An Al substitutional on In (Al_{In}) in wurtzite InAs in No. 186 (1 in 18) was studied in DFT-LDA (remark: doubtful: it includes the strain energy of another functional's geometry), where its substitution energy equals -0.49 eV. Within AM05, Cl substituting for Te in Pd7SnP2Te2 in I4/mmm (1 in 4) (remark: doubtful: the average over energy may be far from the value at the Fermi level itself, and can even change the other way) is found to have a density of states within about 0.4 eV of the Fermi level of 0.401 states/eV per atom. A neutral Bi vacancy (site 1 of 2) in Sr8PtBi5 in I-4 (28-atom cell, from the pure elements) was studied in GGA-PBEsol, where its formation energy equals 1.25 eV. GaAuSe2 in No. 84 was studied in GGA-PBEsol (remark: without LO-TO splitting), where its highest zone-center phonon frequency equals 279 cm⁻¹. Within r²SCAN, Sn7LiSe8 in No. 139 (far pair) (remark: doubtful: the k-mesh, or the interpolation on it, may be too coarse) is found to have an interaction energy of the pair (negative for attraction) of 0.448 eV. Within r2SCAN+D3(BJ), a two-dimensional structure of CdI2-type VBr2 (1 layer) (remark: not the ground state) is found to have a largest spin moment on one atom of 2.722 μB. An O substitutional on N (O_{N}) (site 3 of 6) in In7N6As in No. 1 (1 in 12) was studied in GGA-PBEsol, where its density of states within about 0.4 eV of the Fermi level equals 0.104 states/eV per atom. HfSr2Te4 (010) in No. 55 (13.1 Å film) was studied in HSE, where its surface energy equals 0.46 J/m².